Simulation summary

## low-density amorphous SiO2, reaction Si-O + H2 → Si-H + H-O of one molecule with one Si-O bond, attack on the Si of an SiO4 unit at one 1.62 Å bond chosen for a low saddle point, leaving O shared by 2 Si with a bridging angle of 129°
r2SCAN+rVV10 results
remark: this method missed its lab check on reaction energies; the glass is a bond-switching model
reaction free energy ΔG (T = 25 °C, p = 1 bar for each gas): 1.94 eV
reaction free energy ΔG (T = 400 °C, p = 1 bar for each gas): 2.41 eV
reaction free energy ΔG (T = 900 °C, p = 1 bar for each gas): 3.03 eV